{"formula": "an O vacancy with 2 N in place of 2 O beside it near the interface of amorphous SiO2 on amorphous InGaZnO4 (model 2)", "case": "2.3 Å into the amorphous InGaZnO4 from interface 1", "xc": "HSE06", "remark": "one site in one model; a metastable level; the defect moves or rebonds away from this site; includes a wider rearrangement of the stack; this method missed its lab check", "(+1/0) charge transition level above the a-InGaZnO4 VBM [eV]": 1.16}